Calculated properties

| formula | symmetry | case | functional | result |
|---|---|---|---|---|
| Be7C2N2 | R3m | - | r²SCAN | volume 6.8 Å³ per atom |
| monoclinic Ga2MgP4Zn2 | Cm, no. 8 | non-spin-polarized | r2SCAN+rVV10 | calculated lowest direct bandgap 1.27 eV |
| triclinic Mo6O24Zn7 | P-1, no. 2 | - | r2SCAN+U | spin-spiral energy gain over the lowest collinear state 0.0 meV per magnetic atom; canting angle from collinear alignment of the spin spiral's closest spins that rotate relative to each other 0.00 °; spin-spiral rotation angle per unit length 0 ° per nm |
| orthorhombic Br3CsSn | Pnma, no. 62 | - | r²SCAN | magnetic moment 0.00 μB per atom |